LAK on r²SCAN geometries predicts that an In atom (bonded to 5 O; 3.13 Å from the defect) at interstitial H (charge -1; as a hydroxyl; nearest metals In at 2.5 Å, In at 2.7 Å, Zn at 2.8 Å, Zn at 2.8 Å and In at 2.9 Å) in amorphous multicomponent oxide with In, Ga and Zn cations in a mole ratio of 2:1:1 (remark: such values missed their lab check, which had only other elements; a learned potential made the glass; the structure isn't a minimum in HSE06; metals trap two of the electrons, and in HSE06 such forms are almost never as stable as charge +1; includes a lasting rearrangement of the glass; the sign means little, as η is near 1) has an indium-115 quadrupolar coupling C_Q of 214 MHz.
r²SCAN predicts that Mg at the Co position in cubic CoSi2 (cobalt disilicide) (Fm-3m, cubic) has a point-defect relaxation volume from a 192-site supercell calculation of 15.4 Å³, a separation between the defect atom and its nearest Si neighbour of 2.55 Å and a Bader net charge of the magnesium atom forming the defect of 1.52 e.
rev-vdW-DF2 predicts that CF3C(O)2CHC(CF3)O/Ir(211) (remark: this method missed its lab check) has a formation energy referenced to gas-phase H2O, CH4, HF and H2 of 8.51 eV.
r²SCAN-D4//PBE0-D3(BJ) gives the gas-phase reaction Ru(EtCp)(dmpd) → Ru(EtCp) + dmpd (dmpd: 2,4-dimethylpentadienyl) (remark: not checked against measurements) a ΔHr(T = 298 K) of 499.0 kJ/mol.
B2GP-PLYP-D3(BJ)//ωB97X-D3(BJ) gives Cl atom loss from gaseous RuCl3Br to form RuCl2Br (remark: not checked against measurements; a ground state's spin is unsure) a D_0 of 2.64 eV.
B2GP-PLYP-D3(BJ)//ωB97X-D3(BJ) gives the gas-phase dissociative ionization e⁻ + ZrF4(OMe2) → ZrF4⁺ + Me2O + 2 e⁻ (remark: not checked against measurements) a 0 K thermochemical threshold energy of 14.96 eV.
r²SCAN+rVV10 predicts that the reaction SiH2* → SiH* + H* (decomposition of an adsorbed fragment; the group's H moves to a surface Ge atom that is bonded to its site) bridging neighbouring atoms of two dimers in one row (Ge and Sn) on otherwise bare Ge(001)-(2×1) (periodic surface cell, 2.56 nm²) (remark: other bonds change too; the initial surface has a lower form; the surface rearranged as it relaxed) has a zero-point correction to ΔE_rxn of -0.03 eV.
r²SCAN+rVV10 predicts that the reaction Ru(tmm)(CO)3 → Ru(tmm)(CO)2* + CO* (Ru(tmm)(CO)3 = tricarbonyl(trimethylenemethane)ruthenium) at a full inhibitor layer of 3-hexyne (bound by hexyne → C6H9* + ½ H2; 2.8 per nm²) on bare TiN(100) (1.78 nm² cell) (remark: not checked against measurements; from a constrained structure, not a true saddle; its electronic state is in doubt) has a reaction barrier from the adsorbed state of 1.66 eV.
rev-vdW-DF2 gives SiH2I2(ads) → SiH2I(ads) + I(ads) on Si-terminated C54-phase TiSi2(111) (remark: this method missed its lab check; it probably has a faster way to split) a transition-state level on the energy profile, with the gas-phase reactant as zero of -0.16 eV.
B3LYP-D4/C-PCM gives the fourth transition state in the aqueous cleavage of the Si-O bond of Si(OH)2-O in the ring Si(OH)2O(Si(OH)2O)3 (a cluster model of SiO2) by HF with H3O⁺ (3 further explicit waters, etchant at 1 mol/L, its parts already together, associative path; at this point: Si-O breaks) a distance between the central Si and the leaving O of 2.188 Å and an unsigned wavenumber of the imaginary mode of 92 cm^-1.
r²SCAN+rVV10//rev-vdW-DF2 gives decomposition of adsorbed CH2NH to adsorbed CH2 and adsorbed NH on the Mo(110) surface (remark: not checked against measurements) a surface reaction energy ΔE, each adsorbate in its own cell of -1.09 eV.
r²SCAN gives an O atom (neighbours Zn at 1.92 Å (which has 3 O), Zn at 1.98 Å (4 O), Zn at 2.02 Å (4 O), In at 2.20 Å (6 O); 3.52 Å from the defect) at an O vacancy (charge +1; the missing O was bonded to 4 Zn; nearest metals Zn at 2.0 Å, Zn at 2.1 Å, Zn at 2.2 Å, Zn at 3.2 Å and Zn at 3.3 Å) in amorphous multicomponent oxide with In, Ga and Zn cations in a mole ratio of 1:1:4 (remark: not checked against measurements; a learned potential made the glass; this form is never the stable one in HSE06) a ¹⁷O isotropic hyperfine coupling constant of -22.5 MHz, a ¹⁷O hyperfine principal value (smallest in magnitude) of -17.0 MHz, an oxygen-17 principal hyperfine parameter A of intermediate magnitude of -17.2 MHz and a principal ¹⁷O hyperfine coupling constant of largest magnitude of -33.4 MHz.
GGA-PBEsol gives Pca2₁ Hf0.5Zr0.5O2 with Ga on 12.5% and Nb on 12.5% of the cation sites (stress-free, one SQS (Hf12Zr12Ga4Nb4O64), homogeneous switching, polar layers become spacers and spacers become polar) (remark: not checked against measurements) an energy offset of the reversed-polarization state from the starting state, without dopant migration of 11.6 meV per formula unit and a half the switched polarization along c of 43.9 μC/cm².
r²SCAN predicts that Y-doped polar orthorhombic Hf0.5Zr0.5O2 (Pca2₁) with Y on 6.25% of cation sites and charge-compensating vacancies on 1.56% of O sites (-3% biaxial strain relative to the polar phase's (001) plane, lowest-energy orientation for this phase, one Hf15Zr15Y2O63 SQS cell) (remark: not checked against measurements) has a ΔE vs. polar Pca21 film of -60.2 meV per formula unit.
B3LYP-D4/C-PCM gives the third intermediate in the aqueous cleavage of the Si-N bond of Si(OSiH3)2(NH2)-NHSiH3 (a cluster model of silicon oxynitride) by HF (3 further explicit waters, etchant at 1 mol/L, associative path; at this point: adduct) a distance between the central Si and the leaving N of 1.968 Å, a d(Si–F) of the new bond of 1.715 Å and a ∠(new ligand–central atom–leaving group) of 89 degrees.
transition-state theory on HSE06-D3(BJ)//r²SCAN+rVV10 predicts that the reaction O-H* + Hf(NEtMe)4 → O-Hf(NEtMe)3* + HNEtMe (Hf(NEtMe)4 = tetrakis(ethylmethylamido)hafnium) on methylated a-SiO2 slab modeling SiOCH, bearing 2.8 Si-CH3 groups and 1.4 OH groups per nm² (1.45 nm² surface unit cell, gas-phase pressure of 10 Pa) (remark: not checked against measurements; an upper limit; one patch of a glass that a learned potential made; the slab may have a lower form) has an Arrhenius desorption energy E_des of the gaseous product, T = 250 °C of 0.88 eV and a log10 of the first-order rate constant for desorption of the gaseous product in s⁻¹ at 250 °C of 9.0.
dielectric-dependent range-separated hybrid r²SCAN predicts that C substituting for Se in free-standing monolayer GaSe (remark: such values missed their lab check) has a (+/0) thermodynamic transition level above the valence band edge of 0.47 eV, a (+/0) thermodynamic transition level below the conduction band edge of 3.27 eV, an absolute (+1/0) transition level (vacuum level = 0) of -6.33 eV, a (0/-) thermodynamic transition level above the valence band edge of 1.77 eV, a (0/-) thermodynamic transition level below the conduction band edge of 1.96 eV and an absolute (0/-1) transition level (vacuum level = 0) of -5.02 eV.
PBEsol + a Boltzmann size-effect model predicts that orthorhombic TiNi2Cu intermetallic (Pmmn, orthorhombic) (averaged over crystal orientations, single-crystalline, specularity p = 0, a axis shorter than b) (remark: not checked against measurements; its bulk resistivity comes from a calculation that missed its lab check) has a film resistivity ρ at t = 5 nm, T = 295 K of 30.9 μΩ-cm, a film resistivity ρ at t = 10 nm, T = 295 K of 23.9 μΩ-cm, a film resistivity ρ at t = 20 nm, T = 295 K of 20.2 μΩ-cm and a film resistivity ρ at t = 50 nm, T = 295 K of 18.0 μΩ-cm.
PBE0-D3(BJ) gives gaseous Ru(Me-amd)2(CO)2 (Me-amd: N,N'-dimethylacetamidinate) a shortest bond length from the central Ru to a ligand N atom of 2.080 Å, a longest Ru-N bond length from the central atom to a ligand of 2.122 Å, a Ru-C bond length (central atom to ligand) of 1.858 Å, a central-atom Ru partial charge, IAO scheme of 0.82 e and a q(Ru) from Bader analysis, central atom of 1.23 e.
PBEsol ΔSCF on r²SCAN+rVV10 geometries predicts that a surface Ru atom (bonded to 6 Al and 4 Ru, and to O of the adsorbate; level with the adsorbate-free surface's top heavy atom) beside intact adsorbed MoOCl4 on bare RuAl(110) (coverage 1.00 per nm²) (remark: its lab check passed, but had no case like this; its calibration, in a metal, may not carry over; at best metastable, as a reacted form is lower) has an EB(Ru 3d5/2) (EF = 0, calibrated to one experimental line) of 278.56 eV.
PBEsol on r²SCAN+rVV10 geometries gives a freestanding (11-20)-oriented α-Al2O3 (corundum structure, R-3c) film 3 cation layers thick (bare slab, Miller indices for a 4.8 × 4.8 × 13.0 Å cell) (remark: not checked against measurements; it may have no barrier to the lower form; only metastable) a surface energy per unit area (mean of both faces) of 2.1 J/m^2, an energy relative to the bulk α (corundum, R-3c) phase of 785.8 meV per cation and an absolute difference in E_vac between the top and bottom surfaces of 0.00 eV.
r²SCAN+rVV10 predicts that N2 on the fluorinated (001) surface of monoclinic HfO2 carrying 7.6 bridging F atoms per nm² (molecular adsorbate, areal density 0.95 nm⁻²) (remark: one of several forms of this termination; the surface is metastable, as it has a lower form) has a substrate deformation energy E_def,sub of 0.05 eV, an energy cost of distorting the adsorbate from its free geometry to its adsorbed geometry of 0.00 eV, an adsorbate-surface interaction energy relative to the deformed fragments of -0.46 eV, a ΔEc,nl on adsorption (nonlocal dispersion term) of -0.13 eV, a ΔZPE_ads of 0.04 eV and a highest harmonic ν̃ of the adsorbate of 2441 cm^-1.
ωB97X-D3(BJ) predicts that gaseous Mg(OMe)2 (name: dimethoxomagnesium) has a Mg–O distance (center to ligand) of 1.761 Å and an angle O-Mg-O of 180 degrees.
PBE0-D3(BJ)/SMD//B3LYP-D4 with 12 explicit outer waters predicts that the reaction [Ge(C2H4NO2)(OH)4]⁻ + H2O ⇌ [Ge(C2H4NO2)(OH)5]²⁻ + H⁺ in aqueous solution (ligand, in any protonation state: glycinate) (remark: the same calculation in ωB97M-V/SMD missed its lab check; the method's mean absolute error on like measurements is 2.2 log units) has an acid dissociation constant (pKa) at 25 °C of 14.7.
RPBE + defect scattering theory predicts that an Al-on-Cu antisite in monoclinic CuAl intermetallic (C2/m, monoclinic) (the 4i Cu position whose shortest interatomic distance is 2.49 Å, to Al, lattice parameter β = 125°) (remark: not checked against measurements) has a direction-averaged residual resistivity per atomic percent in the dilute limit of 2.73 μΩ cm per at.%.
r²SCAN gives Zn at the In position adjacent to an O vacancy defect in bixbyite diindium trioxide (q = +1, 6-fold coordinated In site, host In–O bond lengths 2.13–2.23 Å) (remark: such values missed their lab check) an initial-state O 1s core-level binding energy shift relative to the pristine crystal for an atom 2.0 Å from the defect center of 0.58 eV, an initial-state O 1s core-level binding energy shift relative to the pristine crystal for an atom 2.1 Å from the defect center of 0.24 eV, an initial-state O 1s core-level binding energy shift relative to the pristine crystal for an atom 2.5 Å from the defect center of 0.03 eV, an initial-state O 1s core-level binding energy shift relative to the pristine crystal for an atom 2.7 Å from the defect center of -0.04 eV, an initial-state O 1s core-level binding energy shift relative to the pristine crystal for an atom 3.2 Å from the defect center of 0.04 eV and an initial-state O 1s core-level binding energy shift relative to the pristine crystal for an atom 3.4 Å from the defect center of 0.83 eV.
ωB97M-V//ωB97X-D3(BJ) predicts that the gas-phase dissociative ionization e⁻ + Zr(SiH3)Cl3 → ZrCl3 + SiH3⁺ + 2 e⁻ (remark: not checked against measurements) has a 0 K thermochemical threshold energy of 10.31 eV.
r²SCAN gives an In atom (bonded to 6 O at 2.12 to 2.30 Å) (the higher in coupling of 2 such) in amorphous InZnO_x (In/Zn = 1/3) (quenched sample no. 3, free of defects) (remark: such values missed their lab check, which had only other elements; a learned potential made the glass) an indium-115 quadrupolar coupling C_Q of 158 MHz and a quadrupole asymmetry parameter η of 0.76.
DFT-LDA predicts that rock salt AlN with Ca on 8.33% of the cation sites and Ta on 4.17% of the cation sites (stress-free, one quasi-random Al42Ca4Ta2N48 cell) (remark: the same calculation in r2SCAN+rVV10 missed its lab check) has a total energy relative to the wurtzite structure of 205.5 meV per formula unit.
r²SCAN on r²SCAN+rVV10 geometries predicts that an Al atom (in C4H10AlO; bonded to O and C, and to 2 Ru of the surface) of reacted AlMe2(OiPr) (split into C4H10AlO (on Ru) and CH3 (on Ru)) on clean Ru(0001) (at a coverage of 0.99/nm²) (remark: other products may be lower) has a ground-state QTAIM charge of Al of 2.05 e, a Bader charge of Al with the core hole (hole charge included) of 1.37 e and a number of electrons gained by the adsorbate on core-hole formation from Bader analysis, which overestimates the charge transfer of 1.52.
RPBE gives S at the Si position in cubic NiSi2 (nickel disilicide) (Fm-3m, cubic) (remark: not checked against measurements) a trace of the relaxation volume tensor of 3.6 Å³, a rate of change of formation energy with (001) in-plane biaxial tensile strain of -18 meV/% and a strain derivative of the defect formation energy under uniaxial tension along [100] of -5 meV/%.
r²SCAN gives a Ga atom (bonded to 4 O; 3.01 Å from the defect) at an O vacancy (charge 0; the missing O was bonded to 1 In and 2 Ga; nearest metals Ga at 1.7 Å, In at 2.0 Å, Ga at 2.1 Å, Ga at 3.0 Å and Zn at 3.3 Å) in amorphous InGaZnO4 (cooled at 270 K/ps) (remark: not checked against measurements; a learned potential made the glass; with the core hole its sign may differ) a Ga 1s BE shift (initial state only) vs. mean Ga BE of the defect-free film of -0.16 eV and an initial-state Ga 1s core-level shift (CLS) from the same atom's binding energy in the pristine structure of -0.23 eV.